SrMnCl4 in P2/m, spins parallel | DD-r²SCANH | total magnetic moment per atom 0.83 μB per atom
tetragonal NiPt<sub>4</sub> in I4/mmm, tetragonal | PBEsol | density of states within about 0.2 eV of the Fermi energy 1.656 states/eV per atom | maximum site-projected spin moment 0.617 Bohr magnetons